At the r²SCAN ΔSCF level, the oxygen-silicon pair (O(i)–Si(Ga)) in beta-Ga2O3 (charge +1, on the Ga site with 4 O at 1.84 to 1.87 Å and the O site with 3 Ga at 1.84 to 1.94 Å, atom: Si with 4 O at 1.63 to 1.65 Å, part of the defect) (remark: such values missed their lab check; the frozen core may make Si's shifts 10 to 20% too large) shows a Si 2p binding energy minus that of silicon substituting for gallium in charge state +1 of 0.13 eV, an initial-state contribution to the Si 2p core-level shift relative to substitutional Si on the Ga site in charge state +1 of 0.11 eV and a final-state component of the Si 2p CLS (vs. Si_Ga with q = +1) of 0.02 eV.
At the r²SCAN ΔSCF on HSE06 geometries level, a Si atom (bonded to 1 O at 1.68 Å and 3 Si at 2.34 to 2.40 Å; 2.0 Å from the defect's centre; 2.7 Å into the Si from the interface) at a regular Si-Si bond with added Cl (charge +1; 1.5 Å into the Si from the interface) in a stack of model 2 of the SiO2/Si(001) interface (remark: atoms' shifts narrowly missed their lab check; one small model of the interface; the named bond stays whole, and another breaks; the frozen core made Si's shifts 12% too large in test molecules) shows a Si 2p core-level shift relative to the same atom in the defect-free structure of 0.52 eV.
At the PBEsol ΔSCF on HSE06 geometries level, a Si atom (bonded to 1 N at 1.81 Å, 2 Si at 2.32 to 2.44 Å and 1 Ge at 2.55 Å; 0.5 Å into the Si0.75Ge0.25 from the interface) in a stack of nitrided SiO2 on Si0.75Ge0.25(110) strained to Si (remark: atoms' shifts narrowly missed their lab check; one small model of the interface; the frozen core made Si's shifts 12% too large in test molecules) shows a core-level shift (CLS) of Si 2p from its mean binding energy at interior sites of the Si0.75Ge0.25 of 0.92 eV, an initial-state shift ΔE_B of the Si 2p level relative to its mean in the interior of the Si0.75Ge0.25 of 0.74 eV and a final-state contribution to the Si 2p core-level shift relative to the mean line inside the Si0.75Ge0.25 of 0.18 eV.
According to PBEsol ΔSCF on HSE06 geometries, a Si atom (bonded to 3 O at 1.62 to 1.63 Å and 1 C at 1.88 Å; 1.1 Å into the amorphous SiO2 from the interface at the C face (000-1) of 4H-SiC) in a stack of nitrided SiO2 on the polar faces of 4H-SiC (remark: atoms' shifts narrowly missed their lab check; one small model of the interface; the frozen core made Si's shifts 12% too large in test molecules; includes this model's interface dipole) has a Si 2p chemical shift from the average binding energy in the bulk-like region of the 4H-SiC of 1.89 eV, a Si 2p core-level shift in the initial-state approximation with respect to the average line inside the 4H-SiC of 0.94 eV and a screening contribution to the Si 2p binding energy shift relative to the average in the 4H-SiC interior of 0.95 eV.
At the PBEsol ΔSCF on HSE06 geometries level, a Si atom (bonded to 4 O at 1.58 to 1.64 Å; 5.3 Å into the amorphous SiO2 from the interface) in a stack of amorphous HfO2 on amorphous SiO2 (remark: atoms' shifts narrowly missed their lab check; one small model of the interface; the frozen core made Si's shifts 12% too large in test molecules) shows a ΔE_B(Si 2p) referenced to the average line position inside the a-SiO2 layer of 0.00 eV, an initial-state Si 2p CLS (vs. a-SiO2 interior average) of 0.00 eV and a total minus initial-state Si 2p core-level shift (both relative to the mean line inside the amorphous SiO2) of 0.00 eV.
At the HSE06 ΔSCF level, a Si atom (bonded to 3 O at 1.62 to 1.64 Å and 1 Si at 2.36 Å; 1.3 Å from the defect's centre; 2.3 Å into the amorphous SiO2 from the SiO2/HfO2 interface nearest the channel's upper face) at an O vacancy (charge 0; 1.6 Å into the amorphous SiO2 from the SiO2/HfO2 interface nearest the channel's upper face) in a stack of HfO2/SiO2/Si(110) (remark: atoms' shifts narrowly missed their lab check; one small model of the interface; the frozen core made Si's shifts 12% too large in test molecules; includes this model's interface dipole) shows a Si 2p CLS vs. the average BE inside defect-free Si of 3.17 eV.
At the HSE06 ΔSCF on r²SCAN geometries level, an oxygen-on-carbon substitution (O(C)) in 4H-SiC (4H polytype, charge +2, on the C site with 4 Si at 1.88 to 1.90 Å, atom: Si with 3 C at 1.84 Å and 1 O at 2.00 Å, 2.0 Å from the defect) (remark: such values missed their lab check; the frozen core may make Si's shifts 10 to 20% too large) shows a ΔE_B(Si 2p) relative to the same site in the perfect lattice of 1.91 eV and a Si 2p core-level binding energy shift relative to the average over Si sites in the perfect crystal of 1.89 eV.
At the PBEsol ΔSCF on HSE06 geometries level, a Si atom (bonded to 1 O at 1.68 Å and 3 Si at 2.33 to 2.53 Å; 1.1 Å into the Si from the interface) in a stack of Si2N2O on Si(001) (remark: atoms' shifts narrowly missed their lab check; one small model of the interface; the frozen core made Si's shifts 12% too large in test molecules) shows a Si 2p binding energy shift relative to the average inside the Si layer of 1.09 eV, an initial-state ΔBE(Si 2p) vs. mean line in the Si interior of 0.89 eV and a screening contribution to the Si 2p binding energy shift relative to the average in the interior of the Si layer of 0.20 eV.